DFT results

Q: What does rSCAN give for TaNbSe5 (space group P2/m, no. 10)?
A: The mean density of states in a window of roughly ±0.4 eV centred on E_F is 0.566 states/eV per atom.

Task: estimate the DFT (r2SCAN) result for WGeSi (space group Cm, no. 8) ([010] axis strained uniaxially by -3%).
Answer: mean density of states in a window of roughly ±0.4 eV centred on E_F 0.171 states/eV per atom, E_strain 15.48 meV/atom and uniaxial stress (tension positive) -11.39 GPa